Calculated properties

HSE06 predicts that a near-interface P–H complex (P on the Si site) in HfSiO4/Si(001) (in the silicon, 3.2 Å away from interface 1 with HfSiO4, top (001) face) (remark: one site in one model; not checked against measurements) has a binding energy with respect to atomic H (positive = exothermic binding), q = 0 → 0 of 2.31 eV and a dissociation energy to release a free H atom with the Fermi level at the CBM of Si (positive if bound) of 2.31 eV.